Calculated properties

According to B3LYP-D4/C-PCM, the first transition state in the aqueous oxidation of the Si-Ge bond of SiH-Ge at a corner of a ten-atom cage cut from silicon and capped with H, as on a (111) face, with Si elsewhere (a cluster model of SiGe) by HO2⁻ (3 further explicit waters, etchant at 1 mol/L, multistep oxidation; at this point: Si-O forms) has a Si–Ge_LG distance (LG: leaving group) of 2.391 Å, a modulus of the imaginary frequency ω_i of 86 cm⁻¹, a bond-forming Si–O distance of 2.469 Å and an entering group–reaction centre–leaving group angle of 84 deg.
According to B3LYP-D4/C-PCM, the second intermediate in the aqueous cleavage of the Si-Ge bond of Si(OSiH3)3-GeH3 (a cluster model of SiGe under its native oxide) by HF (3 further explicit waters, etchant at 1 mol/L, associative path; at this point: with the bond broken and a new group on the center) (remark: a structure keeps a stray imaginary mode) has a Si–Ge_LG distance (LG: leaving group) of 4.028 Å, a new Si–F bond length of 1.607 Å and an angle between the newly formed bond and the leaving-group bond of 171 deg.
According to B3LYP-D4/C-PCM, the second transition state in the aqueous oxidation of the Si-Ge bond of Si(OSiH3)(GeH3)2-GeH3 (a cluster model of SiGe under its native oxide) by HO2⁻ (3 further explicit waters, etchant at 1 mol/L, multistep oxidation; at this point: Ge-O forms, Si-Ge breaks, O-O breaks and H transfer) has a Si–Ge_LG distance (LG: leaving group) of 2.576 Å and a modulus of the imaginary frequency ω_i of 391 cm⁻¹.
At the B3LYP-D4/C-PCM level, the first transition state in the aqueous oxidation of the Si-Ge bond of Si(GeH3)F2-GeH3 (a cluster model of SiGe) by H2O2 (3 further explicit waters, etchant at 1 mol/L, multistep oxidation; at this point: Si-O forms and H transfer) shows a Si–Ge_LG distance (LG: leaving group) of 2.399 Å, a modulus of the imaginary frequency ω_i of 428 cm⁻¹, a bond-forming Si–O distance of 1.917 Å and an entering group–reaction centre–leaving group angle of 90 deg.
At the B3LYP-D4/C-PCM level, the 2nd TS of Si-Ge scission in SiGe wet etching (etchant HF, water solvent, cluster model SiH2(OH)-Ge(GeH3)3) (3 further explicit waters, etchant at 1 mol/L, associative path; at this point: Si-Ge breaks) shows a Si–Ge_LG distance (LG: leaving group) of 3.052 Å and a modulus of the imaginary frequency ω_i of 45 cm⁻¹.
At the B3LYP-D4/C-PCM level, the second intermediate in the aqueous cleavage of the Si-Ge bond of SiH(OH)2-GeH3 (a cluster model of SiGe) by HF2⁻ (3 further explicit waters, etchant at 1 mol/L, associative path; at this point: with the bond broken and a new group on the center) shows a Si–Ge_LG distance (LG: leaving group) of 4.318 Å, a new Si–F bond length of 1.622 Å and an angle between the newly formed bond and the leaving-group bond of 136 deg.
At the B3LYP-D4/C-PCM level, the first transition state in the aqueous oxidation of the Si-Ge bond of Si(GeH3)(OH)2-GeH3 (a cluster model of SiGe) by H2O2 with F⁻ (3 further explicit waters, etchant at 1 mol/L, its parts already together, multistep oxidation; at this point: Si-F forms) shows a Si–Ge_LG distance (LG: leaving group) of 2.390 Å, a modulus of the imaginary frequency ω_i of 64 cm⁻¹, a bond-forming Si–F distance of 2.234 Å and an entering group–reaction centre–leaving group angle of 78 deg.
At the B3LYP-D4/C-PCM level, transition state 1 in the aqueous-phase Si–Ge scission of the SiGe model cluster Si(GeH3)(OH)2-GeH3 by H3PO4 (3 further explicit waters, etchant at 1 mol/L, associative path; at this point: Si-O forms) shows a Si–Ge_LG distance (LG: leaving group) of 2.391 Å, a modulus of the imaginary frequency ω_i of 95 cm⁻¹, a bond-forming Si–O distance of 2.219 Å and an entering group–reaction centre–leaving group angle of 79 deg.
At the B3LYP-D4/C-PCM level, the TS1 structure on the aqueous-phase pathway for Si–Ge scission of Si(SiH3)2(OH)-GeH3 (a molecular model of SiGe) by the OH⁻ anion (3 further explicit waters, etchant at 1 mol/L, direct path with no adduct; at this point: Si-O forms and Si-Ge breaks) shows a Si–Ge_LG distance (LG: leaving group) of 2.426 Å, a modulus of the imaginary frequency ω_i of 75 cm⁻¹, a bond-forming Si–O distance of 2.555 Å and an entering group–reaction centre–leaving group angle of 178 deg.
At the B3LYP-D4/C-PCM level, transition state 1 in the aqueous-phase Si–Ge scission of the SiGe model cluster SiH2(OH)-Ge(GeH3)3 by HF (3 further explicit waters, etchant at 1 mol/L, associative path; at this point: Si-F forms and 2 H transfers) shows a Si–Ge_LG distance (LG: leaving group) of 2.419 Å, a modulus of the imaginary frequency ω_i of 526 cm⁻¹, a bond-forming Si–F distance of 1.924 Å and an entering group–reaction centre–leaving group angle of 87 deg.
According to B3LYP-D4/C-PCM, the TS1 structure on the aqueous-phase pathway for Si–Ge scission of Si(GeH3)(OH)2-GeH3 (a molecular model of SiGe) by the NH2O⁻ anion (3 further explicit waters, etchant at 1 mol/L, associative path; at this point: Si-O forms and H transfer) has a Si–Ge_LG distance (LG: leaving group) of 2.392 Å, a modulus of the imaginary frequency ω_i of 85 cm⁻¹, a bond-forming Si–O distance of 2.474 Å and an entering group–reaction centre–leaving group angle of 80 deg.
According to B3LYP-D4/C-PCM, the second transition state in the aqueous oxidation of the Si-Ge bond of SiH(GeH3)(OH)-GeH3 (a cluster model of SiGe) by HO2⁻ (3 further explicit waters, etchant at 1 mol/L, multistep oxidation; at this point: Ge-O forms, Si-Ge breaks, O-O breaks and H transfer) has a Si–Ge_LG distance (LG: leaving group) of 2.597 Å and a modulus of the imaginary frequency ω_i of 396 cm⁻¹.